We ran r2SCAN+U on ZnAlVO4 (space group Imma) and found that its rms displacement u_rms of Zn along [100] at T = 298 K is 0.070 angstrom, its rms displacement of Zn along the b axis at 298 K is 0.070 angstrom, its root-mean-square displacement of zinc along the c axis at 298 K is 0.068 angstrom, its rms displacement u_rms of Al along [100] at T = 298 K is 0.058 angstrom, its rms displacement of Al along the b axis at 298 K is 0.064 angstrom and its root-mean-square displacement of aluminum along the c axis at 298 K is 0.061 angstrom.
When bytízite (Cu3SbSe3) is calculated with r2SCAN, the rms displacement u_rms of Cu along [100] at T = 298 K is 0.143 angstrom, the rms displacement of Cu along the b axis at 298 K is 0.140 angstrom, the root-mean-square displacement of copper along the c axis at 298 K is 0.191 angstrom, the rms displacement u_rms of Sb along [100] at T = 298 K is 0.110 angstrom, the rms displacement of Sb along the b axis at 298 K is 0.118 angstrom and the root-mean-square displacement of antimony along the c axis at 298 K is 0.138 angstrom.
We ran r2SCAN on Gd2Zn(SO4)2(TeO3)2 (space group P-1) and found that its rms displacement u_rms of Te along [100] at T = 298 K is 0.080 angstrom, its rms displacement of Te along the b axis at 298 K is 0.087 angstrom, its root-mean-square displacement of tellurium along the c axis at 298 K is 0.081 angstrom, its rms displacement u_rms of S along [100] at T = 298 K is 0.096 angstrom, its rms displacement of S along the b axis at 298 K is 0.081 angstrom and its root-mean-square displacement of sulfur along the c axis at 298 K is 0.079 angstrom.
When AsS4Y (space group P-1) is calculated with r2SCAN+rVV10, the rms displacement u_rms of S along [100] at T = 298 K is 0.119 angstrom, the rms displacement of S along the b axis at 298 K is 0.131 angstrom and the root-mean-square displacement of sulfur along the c axis at 298 K is 0.139 angstrom.
We ran r2SCAN on Cu2O3 (space group Cmmm) and found that its rms displacement u_rms of Cu along [100] at T = 298 K is 0.084 angstrom, its rms displacement of Cu along the b axis at 298 K is 0.065 angstrom, its root-mean-square displacement of copper along the c axis at 298 K is 0.066 angstrom, its rms displacement u_rms of O along [100] at T = 298 K is 0.093 angstrom, its rms displacement of O along the b axis at 298 K is 0.079 angstrom and its root-mean-square displacement of oxygen along the c axis at 298 K is 0.080 angstrom.
When ScVO3 (space group Pnma) is calculated with r2SCAN+U, the rms displacement u_rms of O along [100] at T = 298 K is 0.070 angstrom, the rms displacement of O along the b axis at 298 K is 0.085 angstrom and the root-mean-square displacement of oxygen along the c axis at 298 K is 0.076 angstrom.
We ran r2SCAN on AsCuSr (space group P6_3/mmc) and found that its root-mean-square displacement of strontium along the c axis at 298 K is 0.091 angstrom, its root-mean-square displacement of strontium perpendicular to the c axis at 298 K is 0.091 angstrom, its root-mean-square displacement of copper along the c axis at 298 K is 0.104 angstrom, its root-mean-square displacement of copper perpendicular to the c axis at 298 K is 0.092 angstrom, its root-mean-square displacement of arsenic along the c axis at 298 K is 0.101 angstrom and its root-mean-square displacement of arsenic perpendicular to the c axis at 298 K is 0.076 angstrom.
When Al2SbP (space group P-4m2) is calculated with r2SCAN+rVV10, the root-mean-square displacement of aluminum along the c axis at 298 K is 0.095 angstrom, the root-mean-square displacement of aluminum perpendicular to the c axis at 298 K is 0.095 angstrom, the root-mean-square displacement of antimony along the c axis at 298 K is 0.088 angstrom, the root-mean-square displacement of antimony perpendicular to the c axis at 298 K is 0.092 angstrom, the root-mean-square displacement of phosphorus along the c axis at 298 K is 0.090 angstrom and the root-mean-square displacement of phosphorus perpendicular to the c axis at 298 K is 0.088 angstrom.
We ran r2SCAN on INaO3 (space group Pnma) and found that its rms displacement u_rms of O along [100] at T = 298 K is 0.130 angstrom, its rms displacement of O along the b axis at 298 K is 0.137 angstrom and its root-mean-square displacement of oxygen along the c axis at 298 K is 0.118 angstrom.
We ran r2SCAN+rVV10 on FeTa2S6 (space group Cm) and found that its rms displacement u_rms of S along [100] at T = 298 K is 0.078 angstrom, its rms displacement of S along the b axis at 298 K is 0.079 angstrom and its root-mean-square displacement of sulfur along the c axis at 298 K is 0.092 angstrom.
When CaIr2O9Sr3 (space group P2_1/c) is calculated with r2SCAN, the rms displacement u_rms of Ir along [100] at T = 298 K is 0.054 angstrom, the rms displacement of Ir along the b axis at 298 K is 0.056 angstrom, the root-mean-square displacement of iridium along the c axis at 298 K is 0.054 angstrom, the rms displacement u_rms of O along [100] at T = 298 K is 0.090 angstrom, the rms displacement of O along the b axis at 298 K is 0.094 angstrom and the root-mean-square displacement of oxygen along the c axis at 298 K is 0.090 angstrom.
When PtS4Sn (space group C2/m) is calculated with r2SCAN+rVV10, the rms displacement u_rms of Pt along [100] at T = 298 K is 0.082 angstrom, the rms displacement of Pt along the b axis at 298 K is 0.059 angstrom, the root-mean-square displacement of platinum along the c axis at 298 K is 0.062 angstrom, the rms displacement u_rms of Sn along [100] at T = 298 K is 0.116 angstrom, the rms displacement of Sn along the b axis at 298 K is 0.070 angstrom and the root-mean-square displacement of tin along the c axis at 298 K is 0.071 angstrom.